| Crystal | Symmetry | System | Theory | Remark | Highest Γ-point phonon frequency [cm-1] |
|---|---|---|---|---|---|
| Nb2BiO6 | C2/m | - | DFT (PBEsol) | without LO-TO splitting | 702 |
| Tl2CdPbS4 | I-42m | - | DFT (PBEsol) | without LO-TO splitting | 304 |
| oxammite (C2H10N2O5) | - | 2 GPa | rVV10 | without LO-TO splitting | 3206 |
| In3B2Sb5 | C2/m | - | PET-MAD-S 1.6 (machine-learned potential) | without LO-TO splitting | 446 |
| ZnHg2S2Se | Cmc2_1 | - | PET-OMat-S (machine-learned potential) | without LO-TO splitting | 285 |
| C7H3F2N | P2_1/m | - | PET-OMAD-S+D3(BJ) (machine-learned potential) | without LO-TO splitting | 3137 |
| TiWO5 | Pmc2_1 | - | PET-OMAD-S (machine-learned potential) | without LO-TO splitting | 1029 |
| LaCoAuGa2 | P4/nmm | - | HSEsol | without LO-TO splitting | 253 |
| FeNiAl2 | P4/mmm | - | HSE06 hybrid DFT | doubtful: differences from other cells or methods may come from unequal k-meshes, smearings or other settings; without LO-TO splitting | 428 |
| NbPtSe2Te2 | P-3m1 | - | rVV10 | without LO-TO splitting | 233 |
| LaCoAl6 | P4/mmm | - | PET-OMat-S (machine-learned potential) | without LO-TO splitting | 411 |
| ZrTiPt2Si2 | P-4m2 | - | DFT (PBEsol) | without LO-TO splitting | 352 |
| Sc2FeAlC | P4/mmm | - | DFT-LDA | without LO-TO splitting | 802 |
| SrPr2Sc2O7 | I4/mmm | - | MACE-MPA-0 (machine-learned potential) | without LO-TO splitting | 685 |
| ordered Mg2TeI1.5Br0.5 | Cm | - | rVV10 | without LO-TO splitting | 278 |
| PbCdSn2Se4 | P2/m | - | PET-OMAD-S (machine-learned potential) | without LO-TO splitting | 146 |